Computed values

Within vdW-DF, CrPdAs (space group Pnma) is found to have a net magnetic moment μ of 1.01 μ_B/atom. Within PET-OMAD-S (machine-learned potential), NbSiZr (space group No. 62) is found to have a minimum optical phonon frequency ω_min at the Γ point (imaginary modes negative) of 105.3 cm⁻¹. Within PET-MAD-S 1.6 (machine-learned potential), Au substituting for Hg in Cd3HgSe4 (space group Pmn21) (1 in 4) is found to have an energy of substitution of 1.27 eV. Within HSE, the (001) face of F6SnSr (space group No. 225) (17.5 Å thick layer) is found to have a theoretical minimum direct energy gap of 7.444 eV. In experiments on BaTe (Fm-3m), the bulk modulus is 29.4 GPa (high-pressure x-ray diffraction). rocksalt barium monotelluride (space group No. 225) was studied in HSEsol+SOC, where its bulk modulus equals 33 GPa. Ir3Pt (space group No. 139) was studied in LDA, where its theoretical E_gap equals 0.00 eV. Within GGA-PBEsol, Co4Ni (space group Immm) is found to have an aggregate compressional wave velocity VP of 6.470 km/s, a polycrystalline transverse sound velocity of 3.493 km/s and a Debye temperature (elastic) of 531.6 K. Within r²SCAN, the (11-20) face of CSScY (space group No. 160) (5.3 Å thick layer) is found to have a surface energy per unit area of 1.89 J m-2. Cu2NiRh (space group No. 12) was studied in SevenNet-l3i5 (machine-learned potential), where its Hill shear modulus equals 59.98 GPa, its Hill Young's modulus EH equals 162.3 GPa, its ν_VRH equals 0.353, its aggregate compressional wave velocity VP equals 5.215 km/s, its polycrystalline transverse sound velocity equals 2.483 km/s and its Debye temperature (elastic) equals 360.0 K. Within r²SCAN, the (110) face of CuNiPd (space group No. 107) (3.7 Å thick layer) is found to have an average distance from each atom to its closest neighbor of 2.418 Å, a z_max − z_min of the slab's atomic positions of 2.012 Å and a separation of the closest pair of atoms of 2.381 Å. Within r²SCAN, Mo incorporated on the Cr sublattice (site 2 of 2) in AuC2Cr4Ge (space group No. 187) (1 in every 16 substituted) (remark: doubtful) is found to have a spin polarization near the Fermi level of 6.57 % and a largest local magnetic moment (spin contribution) of 2.405 Bohr magnetons. Within SevenNet-l3i5 (machine-learned potential), Fe9Se2S6 (space group I4/mmm) (remark: doubtful: the cell and its end members may not have kept one structure) is found to have an enthalpy of mixing ΔH_mix from the Fm-3m end members Fe9Se8 and Fe9S8 of -5.567 meV/atom.